PW91 predicts that a W atom occupying a Ti lattice site in C₃HfTi₂ in P3̄m1 (with 25% tungsten) has a density of states within about 0.4 eV of the Fermi level of 0.222 states/eV per atom.
PBE+D3(BJ)+SOC gives Al₆As in R3̄m (remark: doubtful: the average over energy may be far from the value at the Fermi level itself, and can even change the other way) a density of states within about 0.4 eV of the Fermi level of 0.349 states/eV per atom.